DFT results

compound  system  method  remark  log₁₀ of the uptake selectivity ratio, TiN(100) over SiO₂, at 250 °C  log₁₀ of the uptake selectivity ratio, TiN(100) over SiO₂, at 400 °C  log₁₀ of the uptake selectivity ratio, TiN(100) over SiO₂, at 550 °C
clean TiN(100) versus amorphous SiO₂ with a surface OH density of 4.1 per nm²  initial uptake of MoOCl4 after the inhibitor trimethoxy(propyl)silane (100 Pa; a layer with a one-molecule gap in each cell wherever it stays), P_prec = 10 Pa  transition-state theory on rev-vdW-DF2//r2SCAN+rVV10 (no better than guessing on published processes)  this method missed its lab check on sticking probabilities; first steps on ideal surfaces, not a film's selectivity; one patch of a glass that a learned potential made; the slab has a lower form; this approach missed its lab check on selectivity; uptake on TiN(100) may be too high  2.3  2.9  3.2